Computed values

LaNiBC in P4/nmm, no. 129 | DFT (r2SCAN) | D_calc: 6.60 g/cc | formation energy with respect to competing phases: 61 meV/atom | atomisation energy per atom: 5.99 eV atom⁻¹ | density of states at the Fermi level: 0.24 per eV per atom
lithium mercury indium telluride LiHg2InTe4 in I-42m, no. 121 | r2SCAN+rVV10 | mean atomic volume: 33.6 A^3/atom
(100) intermetallic CaLa3 surface in Pm-3m, no. 221 | DFT (PBE) | surface energy: 0.68 J m-2
Ta4Ni2C in Fd-3m | DFT (r2SCAN) | mean atomic volume: 14.0 A^3/atom